Calculated properties

The reaction [C4H9S]* + W(CO)6 → [C4H9S]W(CO)5* + CO at a full inhibitor layer of butanethiol (bound by BuSH → C4H9S* + ½ H2; 6.1 per nm²) on clean W(110) (lateral cell area 1.48 nm², under 10 Pa of gas) was studied in transition-state theory on optB88-vdW//r²SCAN+rVV10 (remark: not checked against measurements; a higher saddle may lie on the way; from a constrained structure, not a true saddle; the true top may be higher; with estimated vibrations), where its E_a(from adsorbed state, 250 °C) in the Arrhenius rate law equals 3.89 eV, its log10 of the surface reaction rate constant relative to the adsorbed state, k in s⁻¹, T = 250 °C equals -28.8 and its log10 of the fraction of impinging molecules that react at 250 °C equals -42.1.
The reaction O-H* + MoO2Cl2 → O-MoO2Cl* + HCl at a full inhibitor layer of pyridine (bound by pyridine → C5H4N* + H*; 2.0 per nm²), less one molecule per cell, on amorphous MoO3 with 4.1 OH per nm² (a model of molybdenum's native oxide) (1.46 nm² cell, gas at 10 Pa) was studied in transition-state theory on HSE06-D3(BJ)//r²SCAN+rVV10 (remark: not checked against measurements; a lower path may exist; from a constrained structure, not a true saddle; its electronic state is in doubt; one patch of a glass that a learned potential made; the constraint may raise the top; with estimated vibrations), where its E_a(from adsorbed state, 400 °C) in the Arrhenius rate law equals 1.39 eV and its log10 of the surface reaction rate constant relative to the adsorbed state, k in s⁻¹, T = 400 °C equals 2.8.
The reaction Cl* + Hf(NEtMe)4 → NEtMe* + HfCl(NEtMe)3 (Hf(NEtMe)4 = tetrakis(ethylmethylamido)hafnium) on Cl-terminated α-cristobalite SiO2(101) (4.9 Cl/nm²) (lateral cell area 1.63 nm², under 10 Pa of gas) was studied in transition-state theory on optB88-vdW//r²SCAN+rVV10 (remark: r2SCAN+rVV10 missed its lab check on sticking probabilities; a lower path may exist), where its E_a(from adsorbed state, 250 °C) in the Arrhenius rate law equals 0.96 eV, its log10 of the surface reaction rate constant relative to the adsorbed state, k in s⁻¹, T = 250 °C equals 1.7, its lg(k_rev/s⁻¹), T = 250 °C equals 8.7 and its log10 of the fraction of impinging molecules that react at 250 °C equals -9.2.
Within transition-state theory on r²SCAN+rVV10, the reaction Si3H8 → SiH(SiH3)2* + H* on p(2×2) asymmetric-dimer structure of clean Si0.5Ge0.5(100) (lateral cell area 1.22 nm², under 10 Pa of gas) (remark: this method missed its lab check on sticking probabilities; a lower path may exist; one random arrangement of the alloy) is found to have an E_a(from adsorbed state, 250 °C) in the Arrhenius rate law of 0.16 eV, a log10 A (s⁻¹), reaction from the adsorbed state, 250 °C of 11.6, a log10 of the surface reaction rate constant relative to the adsorbed state, k in s⁻¹, T = 250 °C of 10.1, a lg(k_rev/s⁻¹), T = 250 °C of -5.4 and a log10 of the fraction of impinging molecules that react at 250 °C of -0.5.
Within transition-state theory on r²SCAN+rVV10, the reaction RuEt(CO)2* + H2 → RuH(CO)2* + C2H6 on wurtzite CoO(0001) with 5.7 bridging OH per nm² (a model of cobalt's native oxide), carrying the product of O-H* + RuCpEt(CO)2 → O-RuEt(CO)2* + CpH (lateral cell area 1.40 nm², under 10 Pa of gas) (remark: not checked against measurements; a higher saddle may lie on the way) is found to have an E_a(from adsorbed state, 250 °C) in the Arrhenius rate law of 0.79 eV, a log10 A (s⁻¹), reaction from the adsorbed state, 250 °C of 10.6, a log10 of the surface reaction rate constant relative to the adsorbed state, k in s⁻¹, T = 250 °C of 3.0, a lg(k_rev/s⁻¹), T = 250 °C of -3.5 and a log10 of the fraction of impinging molecules that react at 250 °C of -9.9.
The reaction Ru(EtCp)2 → C14H17Ru* + H* (by C-H scission; Ru(EtCp)2 = bis(ethylcyclopentadienyl)ruthenium) at a full inhibitor layer of (dimethylamino)trimethylsilane (bound by SiMe3(NMe2) → SiC5H14N* + ½ H2; 1.9 per nm²), less one molecule per cell, on clean Cu(110) (lateral cell area 1.08 nm², under 10 Pa of gas) was studied in transition-state theory on r²SCAN+rVV10 (remark: not checked against measurements; with estimated vibrations), where its E_a(from adsorbed state, 250 °C) in the Arrhenius rate law equals 1.16 eV, its log10 A (s⁻¹), reaction from the adsorbed state, 250 °C equals 13.1, its log10 of the surface reaction rate constant relative to the adsorbed state, k in s⁻¹, T = 250 °C equals 1.9, its lg(k_rev/s⁻¹), T = 250 °C equals 1.7 and its log10 of the fraction of impinging molecules that react at 250 °C equals -1.3.
The reaction [C6H6N]* + MoO2Cl2 → Cl* + [C6H6N]MoO2Cl at a full inhibitor layer of aniline (bound by aniline + OH* → C6H6N* + H2O; 4.9 per nm²), less one molecule per cell, on hydroxylated wurtzite ZnO(0001), with 5.6 bridging OH per nm² (1.44 nm² cell, gas at 10 Pa) was studied in transition-state theory on HSE06-D3(BJ)//r²SCAN+rVV10 (remark: not checked against measurements; an unconfirmed saddle; the polar slab has an unscreened field; with estimated vibrations), where its E_a(from adsorbed state, 400 °C) in the Arrhenius rate law equals 0.13 eV, its log10 of the surface reaction rate constant relative to the adsorbed state, k in s⁻¹, T = 400 °C equals 12.3, its lg(k_rev/s⁻¹), T = 400 °C equals 12.4 and its log10 of the fraction of impinging molecules that react at 400 °C equals -0.9.
The reaction Ru(chd)(CO)2* + H2 → Ru(chd)(CO)2(H2) (which leaves the surface) on AlN(0001), with NH2 on three in four of the top Al atoms and NH3 on the rest, carrying the product of Ru(chd)(CO)3 → Ru(chd)(CO)2* + CO (lateral cell area 1.00 nm², under 10 Pa of gas) was studied in transition-state theory on rev-vdW-DF2//r²SCAN+rVV10 (remark: not checked against measurements; a barrierless path may exist; the polar slab has an unscreened field; the surface rearranged as it relaxed), where its E_a(from adsorbed state, 250 °C) in the Arrhenius rate law equals 0.49 eV, its log10 of the surface reaction rate constant relative to the adsorbed state, k in s⁻¹, T = 250 °C equals 10.7, its lg(k_rev/s⁻¹), T = 250 °C equals 11.7 and its log10 of the fraction of impinging molecules that react at 250 °C equals -2.6.
The reaction Ru(cymene)(chd) → C16H21Ru* + H* (by C-H scission; Ru(cymene)(chd) = (1,3-cyclohexadiene)(p-cymene)ruthenium) on clean Mo(110) (lateral cell area 1.12 nm², under 10 Pa of gas) was studied in transition-state theory on optB88-vdW//r²SCAN+rVV10 (remark: r2SCAN+rVV10 missed its lab check on sticking probabilities; crowded by its periodic images; the adsorbed molecule has a nearly broken bond), where its E_a(from adsorbed state, 250 °C) in the Arrhenius rate law equals 1.73 eV and its log10 of the surface reaction rate constant relative to the adsorbed state, k in s⁻¹, T = 250 °C equals -3.9.
Within transition-state theory on r²SCAN+rVV10, the reaction TiCl4 → TiCl4* (between the inhibitors) at a full inhibitor layer of bis(dimethylamino)dimethylsilane (bound by SiMe2(NMe2)2 → SiC6H17N2* + ½ H2; 1.9 per nm²) on clean Ru(0001) (lateral cell area 1.57 nm², under 10 Pa of gas) (remark: not checked against measurements; from a constrained structure, not a true saddle; the adsorbed precursor is ionized, so this holds only at about one per cell; the inhibitors move aside, over an unknown barrier; the top may be a constrained point on the way into the layer; with estimated vibrations) is found to have an E_a(from adsorbed state, 250 °C) in the Arrhenius rate law of 0.02 eV, a log10 A (s⁻¹), reaction from the adsorbed state, 250 °C of 12.1 and a log10 of the surface reaction rate constant relative to the adsorbed state, k in s⁻¹, T = 250 °C of 11.9.
The reaction [C4H9S]* + Ru(tmm)(CO)3 → [C4H9S]Ru(tmm)(CO)2* + CO (Ru(tmm)(CO)3 = tricarbonyl(trimethylenemethane)ruthenium) at a full inhibitor layer of butanethiol (bound by BuSH + NH2* → C4H9S* + NH3; 3.4 per nm²), less one molecule per cell, on Si(100)-2×1 fully covered by H–Si–Si–NH2 dimers with the same orientation along the row (lateral cell area 1.18 nm², under 10 Pa of gas) was studied in transition-state theory on r²SCAN+rVV10 (remark: not checked against measurements; an unconfirmed saddle; with estimated vibrations), where its E_a(from adsorbed state, 250 °C) in the Arrhenius rate law equals 1.90 eV, its log10 A (s⁻¹), reaction from the adsorbed state, 250 °C equals 13.7, its log10 of the surface reaction rate constant relative to the adsorbed state, k in s⁻¹, T = 250 °C equals -4.6, its lg(k_rev/s⁻¹), T = 250 °C equals 8.6 and its log10 of the fraction of impinging molecules that react at 250 °C equals -17.4.
Within transition-state theory on r²SCAN+rVV10, the reaction N-H* + Ru(EtCp)2 → N-Ru(EtCp)* + EtCpH (Ru(EtCp)2 = bis(ethylcyclopentadienyl)ruthenium) at a full inhibitor layer of (3-aminopropyl)triethoxysilane (bound by APTES → SiC9H22NO3* + H*; 1.7 per nm²), less one molecule per cell, on amorphous Si3N4 with 4.3 NH2 and 4.3 NH per nm² (1.16 nm² cell, gas at 10 Pa) (remark: not checked against measurements; an unconfirmed saddle; its edge-sharing tetrahedra may be unusually reactive; one patch of a glass that a learned potential made; the slab has a lower form; with estimated vibrations) is found to have an E_a(from adsorbed state, 250 °C) in the Arrhenius rate law of 2.47 eV, a log10 A (s⁻¹), reaction from the adsorbed state, 250 °C of 12.9, a log10 of the surface reaction rate constant relative to the adsorbed state, k in s⁻¹, T = 250 °C of -10.8, a lg(k_rev/s⁻¹), T = 250 °C of 10.7 and a log10 of the fraction of impinging molecules that react at 250 °C of -20.1.
Within transition-state theory on r²SCAN+rVV10, the reaction O-H* + Ru(PhEt)(Et-chd) → O-Ru(PhEt)(Et-chd·H)* (Ru(PhEt)(Et-chd) = (1-ethyl-1,4-cyclohexadiene)(ethylbenzene)ruthenium) on amorphous Si2N2O surface terminated with 1.7 NH2, 3.4 OH and 3.4 NH groups per nm² (lateral cell area 1.18 nm², under 10 Pa of gas) (remark: this method missed its lab check on sticking probabilities; a lower path may exist; its edge-sharing tetrahedra may be unusually reactive; one patch of a glass that a learned potential made; the slab has a lower form) is found to have an E_a(from adsorbed state, 250 °C) in the Arrhenius rate law of 1.53 eV, a log10 A (s⁻¹), reaction from the adsorbed state, 250 °C of 12.1, a log10 of the surface reaction rate constant relative to the adsorbed state, k in s⁻¹, T = 250 °C of -2.6, a lg(k_rev/s⁻¹), T = 250 °C of 4.1 and a log10 of the forward rate per site in s⁻¹ at 250 °C, ignoring the reverse reaction of -8.4.
Within transition-state theory on ωB97M-V//r²SCAN+rVV10, the reaction O-H* + ZnEt2 → O-ZnEt* + C2H6 (ZnEt2 = diethylzinc) at a full inhibitor layer of aniline (bound by aniline + OH* → C6H6N* + H2O; 4.2 per nm²), less one molecule per cell, on amorphous HfO2 film surface with an areal OH density of 6.7/nm² (lateral cell area 1.19 nm², under 10 Pa of gas) (remark: not checked against measurements; one patch of a glass that a learned potential made; with estimated vibrations) is found to have an E_a(from adsorbed state, 250 °C) in the Arrhenius rate law of 0.59 eV, a log10 of the surface reaction rate constant relative to the adsorbed state, k in s⁻¹, T = 250 °C of 6.0, a lg(k_rev/s⁻¹), T = 250 °C of -2.7 and a log10 of the fraction of impinging molecules that react at 250 °C of -3.5.
Within transition-state theory on r²SCAN+rVV10, the reaction Hf(NEtMe)4 → C12H31HfN4* + H* (by C-H scission; Hf(NEtMe)4 = tetrakis(ethylmethylamido)hafnium) on bare Co(0001) (1.47 nm² cell, gas at 10 Pa) (remark: this method missed its lab check on sticking probabilities; with estimated vibrations) is found to have an E_a(from adsorbed state, 250 °C) in the Arrhenius rate law of 0.53 eV, a log10 A (s⁻¹), reaction from the adsorbed state, 250 °C of 14.9, a log10 of the surface reaction rate constant relative to the adsorbed state, k in s⁻¹, T = 250 °C of 9.8, a lg(k_rev/s⁻¹), T = 250 °C of 5.0 and a log10 of the fraction of impinging molecules that react at 250 °C of 0.0.
Within transition-state theory on optB88-vdW//r²SCAN+rVV10, the reaction Ru(EtCp)2 → C14H17Ru* + H* (by C-H scission; Ru(EtCp)2 = bis(ethylcyclopentadienyl)ruthenium) on clean Rh(111) (lateral cell area 0.99 nm², under 10 Pa of gas) (remark: r2SCAN+rVV10 missed its lab check on sticking probabilities; a higher saddle may lie on the way; crowded by its periodic images; its electronic state is in doubt; r2SCAN+rVV10's magnetism here may be an artefact; the adsorbed molecule has a nearly broken bond; with estimated vibrations) is found to have an E_a(from adsorbed state, 250 °C) in the Arrhenius rate law of 0.86 eV and a log10 of the surface reaction rate constant relative to the adsorbed state, k in s⁻¹, T = 250 °C of 4.9.